When MnCoO3 (R-3) (+1.5% uniaxial strain along [0001]) is calculated with PBEsol, the calculated band gap is 0.00 eV. We ran optB88-vdW on smithsonite (ZnCO3) (R-3c) and found that its calculated band gap is 3.75 eV.